Formula  Space group  System  Functional  Frequency of the lowest Γ-point optical mode (negative values denote imaginary frequencies) [cm^-1]
CaP2  P21/m  -  r2SCAN  96.84
CuSc2O  R3m  +1.5% (0001) biaxial strain  SevenNet-0 (machine-learned potential)  130.9